Calculated properties

r2SCAN run on ZrMoN2 (space group Pnma), (101) surface finished: workfunction = 3.5 eV
r2SCAN run on Ga7CuAs6Te2 (001) surface (space group P-4m2) (remark: may be polar) finished: surface energy per unit area = 1.1 J/m2